DFT results

- Al6AsSb5 (space group C2), (100) surface, 6.4 Å film: PBEsol+D3 ionization energy 5.1 eV
- InNi₃ (space group No. 221), Sc dopant on a Ni site, 1 in 24: GGA-PBEsol density of states within about 0.4 eV of the Fermi level 1.166 states/eV per atom, spin polarisation near the Fermi level -8.18 %, net spin moment of the cell 1.541 μB, largest spin moment on one atom 0.163 μB
- YAu2 (space group I4/mmm), (001) surface, 17.9 Å film: r²SCAN density of states within about 0.2 eV of the Fermi level 0.510 states/eV per atom
- Mg₂Sn₂Sr(1 0 0) surface (space group No. 129), 4.7 Å film: GGA-PBEsol surface energy 0.6 J/m²
- elpasolite-type F₆FeK₂Li, Br dopant on a F site, 1 in 24: PBEsol+DMFT largest lasting moment of a d shell in the paramagnet 4.812 μB, largest instantaneous moment of a d shell 4.830 μB
- GaN₄Sc₃ (space group No. 65), Si dopant on a N site (next to 2 Ga and 4 Sc), 12.5% Si: r²SCAN mean distance from the doped site to its 6 nearest neighbours 2.477 Å, change in volume per atom 13.89 %
- GeS₄Se₄Sn₃, neutral S-on-Se antisite defect (site 3 of 4) in a sheet, 36-atom cell: HSE calculated widest gap near the Fermi level 1.302 eV, calculated gap between filled and empty levels 1.302 eV
- FrRb₂TaTe₄ (space group No. 121), neutral Ta vacancy, 32-atom cell: GGA-PBEsol net spin moment of the cell 3 μB, largest spin moment on one atom 0.443 μB
- InO₆ScZn₃ (space group No. 160), neutral Zn vacancy (site 3 of 3), 33-atom cell: SOGGA (remark: doubtful) net spin moment of the cell 0.193 μB, largest spin moment on one atom 0.146 μB
- GePd₂Pt₂Si (space group No. 74): HSE density of states within about 0.4 eV of the Fermi level 0.161 states/eV per atom, energy of mixing from PdPtGe and PdPtSi in the P4/nmm structure 4.864 meV/atom
- Ga₅InN₅Sb (space group No. 156), neutral Ga vacancy (site 3 of 5), 36-atom cell, from the pure elements: GGA-PBEsol formation energy 6.3 eV
- Cd₂PbSSe₃Zn (space group No. 6): r²SCAN hole mass (harmonic mean over directions) 1.024 m_e
- Ba3SnCl2, (010) film, about 10 Å thick (on the ordered crystal's own axes), with Ca for the outermost Ba: r²SCAN ionization energy 3.1 eV
- Co₂SiZn (space group No. 225): HSE mean Fermi velocity 4.461 10⁵ m/s
- Ge₂SiSn (space group No. 115), C dopant on a Ge site (next to 4 Si), 1 in 16: HSE substitution energy 2.4 eV
- Pd₂W(1 0 0) surface (space group No. 71), 4.1 Å film: r²SCAN+SOC (remark: doubtful: it includes the strain energy of another functional's geometry) surface energy 2.5 J/m²